| Compound | Space group | Functional | Remark | Electron band mass [m₀] |
|---|---|---|---|---|
| Cs₂MgPbS₂Se₂ | C2, no. 5 | r2SCAN+SOC | doubtful | 1.45 |
| AlCrH₆ | R3̄, no. 148 | AK13 | - | 0.79 |
| CuOScSe | P4/nmm, no. 129 | DFT-r2SCAN | - | 1.35 |
| La2TeSeH2 | P-6m2 | DFT-PBEsol | - | 0.29 |
| LaSe2Cl2 | C2/m | r2SCAN+D3(BJ) | doubtful: the gap is so narrow that the bands may be inverted | 0.43 |
| InAl4P3As2 | I-4m2 | DFT-r2SCAN | - | 0.39 |
| Au₂BiCl₆Li | R3̄, no. 148 | r2SCAN+D4 | - | 0.59 |
| FPS₃Se₂ | P1, no. 1 | rVV10 | - | 0.78 |
| AlPtTa | F4̄3m, no. 216 | DFT-PBEsol | - | 0.14 |
| Al₆InP₇ | R3m, no. 160 | DFT-r2SCAN | - | 0.34 |
| Br₄Cs₂InNa | P2/m, no. 10 | rSCAN | - | 0.62 |
| Ba2Y2O5 | Ima2 | DFT-PBEsol | - | 0.50 |